Formula  Space group  Case  Method  Remark  Result
gaseous MgCp(iPr)  -  name: (cyclopentadienyl)(isopropyl)magnesium  ωB97M-V without VV10//ωB97X-D3(BJ)  -  magnitude of the dipole moment 0.98 D
alpha-aluminum(III) oxide  R$\bar{3}$c  complex of a Mg-for-Al substitution and a C-for-O substitution, charge 0, spin 1/2, about C1 symmetry, nucleus: Al with 5 O at 1.85 to 1.98 Å and 1 C at 2.05 Å, 2.05 Å from the atom with the most spin  r2SCAN on HSE06 geometries  the isotropic part lacks core polarization  ²⁷Al Fermi contact coupling A$_{iso}$ 45.0 MHz; ²⁷Al anisotropic hyperfine constant b (A∥ = a + 2b) 6.99 MHz